We ran HISS on a carbon–silicon divacancy (V_C–V_Si) in 4H-silicon carbide (C k site and Si k site, total magnetization 1 μB at defect charge -1 and 0 μB at -2, relaxed to a metastable local minimum at charge -2) (remark: such values missed their lab check) and found that its emission width at 0 K (hole capture at charge -2) is 0.42 eV.
When a H interstitial defect in ordered Hf0.5Zr0.5O2 (Pc) (net spin moment: 0 μB for charge +1, 1 μB for charge 0) is calculated with r2SCAN meta-GGA (remark: one charge is never the lowest (negative U); the host also self-traps holes; such values missed their lab check), the emission width at 0 K (hole capture at charge 0) is 0.65 eV.
We ran HISS on a native N interstitial in beta-silicon nitride (total magnetic moment 1 μB for q = 0 and 0 μB for q = -1, metastable configuration at q = 0) (remark: such values missed their lab check) and found that its emission width at 0 K (electron capture at charge 0) is 0.70 eV.
When an Ir interstitial defect in alpha-quartz silica (net spin moment: 1 μB for charge 0, 0 μB for charge -1) is calculated with DD-r²SCAN (remark: such values missed their lab check), the emission width at 0 K (electron capture at charge 0) is 0.52 eV and the emission width at 0 K (hole capture at charge -1) is 0.54 eV.
When Hg on Zr's site in monoclinic ZrO2 (P21/c) (net spin 1 μB at charge -3 and 0 μB at charge -4) is calculated with r2SCAN meta-GGA (remark: one charge is never the lowest (negative U); it has rearranged away from the named sites; the host also self-traps holes; such values missed their lab check), the emission width at 0 K (hole capture at charge -4) is 0.44 eV.
We ran HISS on Tc on Si's site in zinc-blende SiGe (F-43m) (an ordered alloy, net spin 2 μB at charge +1 and 1 μB at charge 0) (remark: such values missed their lab check) and found that its emission width at 0 K (electron capture at charge +1) is 0.11 eV and its emission width at 0 K (hole capture at charge 0) is 0.10 eV.
We ran HSE06 hybrid DFT on a F–vacancy defect pair (F_O–V_O) in monoclinic hafnium oxide (first O site 4-coordinate by Hf, mean 2.20 Å, second O site 3-coordinate by Hf, mean 2.08 Å, spin-only moments 0 μB (charge +1) and 1 μB (charge 0)) (remark: the host also self-traps holes; such values missed their lab check) and found that its emission width at 0 K (hole capture at charge 0) is 0.47 eV.
We ran HISS on a B–Zn defect pair (B_Si–Zn_Si) in silicon-I (net spin moment: 1 μB for charge 0, 0 μB for charge -1) (remark: the spin is unsure; such values missed their lab check) and found that its emission width at 0 K (electron capture at charge 0) is 0.18 eV and its emission width at 0 K (hole capture at charge -1) is 0.13 eV.
When Cu on a lattice site in C (carbon) (Fd-3m) (net spin moment: 2 μB for charge -1, 1 μB for charge -2) is calculated with DD-r²SCAN (remark: such values missed their lab check), the emission width at 0 K (electron capture at charge -1) is 0.20 eV and the emission width at 0 K (hole capture at charge -2) is 0.20 eV.
We ran r2SCAN meta-GGA on a N vacancy in sinoite (disilicon dinitride oxide) (net spin moment: 0 μB for charge +1, 1 μB for charge 0) (remark: the same atoms are lower as another defect; such values missed their lab check) and found that its emission width at 0 K (electron capture at charge +1) is 0.59 eV and its emission width at 0 K (hole capture at charge 0) is 0.57 eV.
We ran HISS on a C dopant on an O site in beta-gallium oxide (O site in a shell of 4 Ga, mean radius 2.01 Å, charge states -1 and -2 with net moments of 1 μB and 0 μB respectively, the -1 state being metastable) (remark: the host also self-traps holes; such values missed their lab check) and found that its emission width at 0 K (hole capture at charge -2) is 0.53 eV.
When a native N interstitial in wurtzite gallium nitride (net spin moment: 1 μB for charge +2, 2 μB for charge +1) is calculated with HSE06 hybrid DFT (remark: such values missed their lab check), the emission width at 0 K (electron capture at charge +2) is 0.53 eV.
When a Zn dopant on a La site in hexagonal lanthanum oxide (P-3m1) (net spin moment: 1 μB for charge 0, 0 μB for charge -1) is calculated with HISS (remark: the same atoms are lower as another defect; such values missed their lab check), the emission width at 0 K (electron capture at charge 0) is 0.48 eV.
We ran HISS on an O vacancy in cubic yttrium oxide (net spin moment: 1 μB for charge +1, 0 μB for charge 0) (remark: the host also self-traps holes; such values missed their lab check) and found that its emission width at 0 K (hole capture at charge 0) is 0.48 eV.
We ran DD-r²SCAN on the vacancy in diamond-cubic germanium (Fd-3m) (net spin moment: 0 μB for charge 0, 1 μB for charge -1) (remark: the spin is unsure; depends on the cell's size; such values missed their lab check) and found that its emission width at 0 K (hole capture at charge -1) is 0.03 eV.
When a Ca dopant on an Al site in α-alumina (net spin moment: 3 μB for charge +2, 2 μB for charge +1) is calculated with DD-r²SCAN (remark: the spin is unsure; such values missed their lab check), the emission width at 0 K (electron capture at charge +2) is 0.77 eV.